Calculated properties

PBEsol predicts that the band of the C-C stretch of CH bonded to two C and Hf (the lower in wavenumber of 2 such; 2 modes per cell) at the reacting site after the step O-H* + HfCp2Me2 → O-Hf(C5H5)2Me* + CH4 on (101) surface of α-cristobalite SiO2 with 4.9 Q³ silanols/nm² (1.6 nm² per periodic cell) (remark: the product may have lower forms) has an average length of the stretching bonds of 1.418 Å.